r2SCAN+rVV10 gives CsMgAlSb2 (P3m1) (treated as non-magnetic) a formation energy of -0.52 eV per atom. r2SCAN+rVV10 predicts that AcPoCl (Pnma) has a formation energy of -2.26 eV per atom. r2SCAN+D4 predicts that cinnabar-type mercury(II) selenide has a net magnetization of 0.00 μB/atom. r2SCAN meta-GGA predicts that BaCaMgTe2Se (Cmcm) has a formation energy of -1.80 eV per atom.